Calculated properties

optB88-vdW//rev-vdW-DF2 run on reaction MoCl4(g) + 10/3 SiH3N(CH3)2(g) → MoSi2(s) + 4/3 SiCl3N(CH3)2(g) + 2 CH3NCH2(g) + 6 H2(g) (remark: this method missed its lab check, putting depositions too far uphill) finished: electronic reaction energy = -1.36 eV, reaction free energy with each gas at 1 bar (200 °C) = -4.31 eV, reaction free energy with each gas at 1 bar (300 °C) = -4.82 eV, reaction free energy with each gas at 1 bar (400 °C) = -5.34 eV
rev-vdW-DF2 run on bare Ru(10-10), ordered monolayer of the phosphonic acid C8H19O3P (R-PO(OH)2 → RPO3H* + ½ H2, R = octyl), 3.49 molecules per nm², 2 per cell (remark: not checked against measurements) finished: reaction energy per molecule (from the uncoated surface and the gas, negative if favourable) = -2.89 eV, reaction energy per area (from the uncoated surface and the gas, negative if favourable) = -10.1 eV/nm², work function of the uncoated surface = 5.03 eV